First-principles data

When HfO₂ in the antipolar Pbca structure, dual-substituted on the cation sublattice with 6.25% Al and 6.25% Ta (polar-phase (001) in-plane lattice, ε_∥ = 0%, this phase in its lowest-energy epitaxial orientation, single quasirandom Hf₂₈Al₂Ta₂O₆₄ supercell) is calculated with DFT (LDA) (remark: not checked against measurements), the energy relative to the polar orthorhombic Pca2_1 film is 2.2 meV per formula unit.
When Gd-doped tetragonal (P42/nmc) HfO₂ with Gd on 12.5% of cation sites and compensating vacancies on 3.12% of O sites (polar-phase (001) in-plane lattice, ε_∥ = +2%, this phase in its lowest-energy epitaxial orientation, single quasirandom Hf₂₈Gd₄O₆₂ supercell) is calculated with DFT (LDA) (remark: the same calculation in r2SCAN+rVV10 missed its lab check; the tetragonal cell is distorted, and is tetragonal only on average), the energy relative to the polar orthorhombic Pca2_1 film is -5.0 meV per formula unit.
We ran DFT (LDA) on Pca2₁ ZrO₂ with 6.25% La on cation sites, compensated by vacancies on 1.56% of O sites (polar-phase (111) in-plane lattice, ε_∥ = +1%, this phase in its lowest-energy epitaxial orientation, single quasirandom Zr₃₀La₂O₆₃ supercell) (remark: not checked against measurements) and found that its energy relative to the polar orthorhombic Pca2_1 film is 0.0 meV per formula unit.
When Ca-doped antipolar orthorhombic Pbca HfO₂ with 6.25% Ca on the cation sites and 3.12% charge-compensating O vacancies on the O sites (polar-phase (111) in-plane lattice, ε_∥ = +2%, this phase in its lowest-energy epitaxial orientation, single quasirandom Hf₃₀Ca₂O₆₂ supercell) is calculated with HSE06 on r2SCAN+rVV10 geometries (remark: not checked against measurements), the energy relative to the polar orthorhombic Pca2_1 film is -6.9 meV per formula unit.
We ran HSE06 on r2SCAN+rVV10 geometries on Hf₀.₅Zr₀.₅O₂ in the antipolar Pbca structure, dual-substituted on the cation sublattice with 6.25% Al and 6.25% Ta (polar-phase (001) in-plane lattice, ε_∥ = 0%, this phase in its lowest-energy epitaxial orientation, single quasirandom Hf₁₄Zr₁₄Al₂Ta₂O₆₄ supercell) (remark: not checked against measurements) and found that its energy relative to the polar orthorhombic Pca2_1 film is 21.5 meV per formula unit.
When Pca2₁ HfO₂ with 6.25% Sc on cation sites, compensated by vacancies on 1.56% of O sites (polar-phase (001) in-plane lattice, ε_∥ = +3%, this phase in its lowest-energy epitaxial orientation, single quasirandom Hf₃₀Sc₂O₆₃ supercell) is calculated with DFT-PBEsol (remark: not checked against measurements), the energy relative to the polar orthorhombic Pca2_1 film is -24.2 meV per formula unit.
We ran DFT-PBEsol on O-deficient, Sr-doped monoclinic Hf₀.₅Zr₀.₅O₂ (P21/c), 3.12% of cation sites holding Sr and 1.56% of O sites empty for charge neutrality (polar-phase (001) in-plane lattice, ε_∥ = -3%, this phase in its lowest-energy epitaxial orientation, single quasirandom Zr₁₆Hf₁₅SrO₆₃ supercell) (remark: not checked against measurements) and found that its energy relative to the polar orthorhombic Pca2_1 film is -30.0 meV per formula unit.
We ran r2SCAN+rVV10 on Ti-doped antipolar orthorhombic Pbca HfO₂ with 12.5% of the cation sites occupied by Ti (polar-phase (001) in-plane lattice, ε_∥ = -2%, this phase in its lowest-energy epitaxial orientation, single quasirandom Hf₂₈Ti₄O₆₄ supercell) (remark: not checked against measurements) and found that its energy relative to the polar orthorhombic Pca2_1 film is -40.2 meV per formula unit.
When Ce-doped antipolar orthorhombic Pbca Hf₀.₅Zr₀.₅O₂ with 12.5% of the cation sites occupied by Ce (polar-phase (111) in-plane lattice, ε_∥ = 0%, this phase in its lowest-energy epitaxial orientation, single quasirandom Hf₁₄Zr₁₄Ce₄O₆₄ supercell) is calculated with DFT-r2SCAN (remark: not checked against measurements), the energy relative to the polar orthorhombic Pca2_1 film is -2.3 meV per formula unit.
When tetragonal (P42/nmc) Hf0.5Zr0.5O2 with Sn on 6.25% of the cation sites (clamped to the polar phase's (111) plane at +2% biaxial strain, in its own lowest orientation, one quasi-random Hf15Zr15Sn2O64 cell) is calculated with DFT-PBEsol (remark: the same calculation in r2SCAN+rVV10 missed its lab check; the tetragonal cell is distorted, and is tetragonal only on average), the energy relative to the polar orthorhombic Pca2_1 film is 23.1 meV per formula unit.
We ran r2SCAN+rVV10 on Pca2₁ ZrO₂ with 3.12% Be on cation sites, compensated by vacancies on 1.56% of O sites (polar-phase (111) in-plane lattice, ε_∥ = +2%, this phase in its lowest-energy epitaxial orientation, single quasirandom Zr₃₁BeO₆₃ supercell) (remark: not checked against measurements) and found that its energy relative to the polar orthorhombic Pca2_1 film is -0.2 meV per formula unit.
When Ba-doped tetragonal (P42/nmc) Hf₀.₅Zr₀.₅O₂ with Ba on 3.12% of cation sites and compensating vacancies on 1.56% of O sites (polar-phase (111) in-plane lattice, ε_∥ = 0%, this phase in its lowest-energy epitaxial orientation, single quasirandom Zr₁₆Hf₁₅BaO₆₃ supercell) is calculated with DFT (LDA) (remark: the same calculation in r2SCAN+rVV10 missed its lab check; the tetragonal cell is distorted, and is tetragonal only on average), the energy relative to the polar orthorhombic Pca2_1 film is 27.5 meV per formula unit.
We ran DFT (LDA) on tetragonal (P42/nmc) HfO2 with N on 3.12% of the anion sites and compensating vacancies on 1.56% of the O sites (clamped to the polar phase's (001) plane at 0% biaxial strain, in its own lowest orientation, Hf32O61N2 cell) (remark: the same calculation in r2SCAN+rVV10 missed its lab check; the tetragonal cell is distorted, and is tetragonal only on average) and found that its energy relative to the polar orthorhombic Pca2_1 film is 54.7 meV per formula unit.
When cation-codoped polar orthorhombic ZrO₂ containing Al (6.25% of cation sites) and Ta (6.25% of cation sites) (polar-phase (001) in-plane lattice, ε_∥ = 0%, this phase in its lowest-energy epitaxial orientation, single quasirandom Zr₂₈Al₂Ta₂O₆₄ supercell) is calculated with DFT (LDA) (remark: not checked against measurements), the energy relative to the polar orthorhombic Pca2_1 film is 0.0 meV per formula unit.
When Lu-doped antipolar orthorhombic Pbca ZrO₂ with 6.25% Lu on the cation sites and 1.56% charge-compensating O vacancies on the O sites (polar-phase (001) in-plane lattice, ε_∥ = -2%, this phase in its lowest-energy epitaxial orientation, single quasirandom Zr₃₀Lu₂O₆₃ supercell) is calculated with r2SCAN+rVV10 (remark: not checked against measurements), the energy relative to the polar orthorhombic Pca2_1 film is -40.7 meV per formula unit.
When polar orthorhombic (Pca21) Hf0.5Zr0.5O2 with Zn on 3.12% of the cation sites and compensating vacancies on 1.56% of the O sites (clamped to the polar phase's (001) plane at 0% biaxial strain, in its own lowest orientation, one quasi-random Zr16Hf15ZnO63 cell) is calculated with HSE06 on r2SCAN+rVV10 geometries (remark: not checked against measurements), the energy relative to the polar orthorhombic Pca2_1 film is 0.0 meV per formula unit.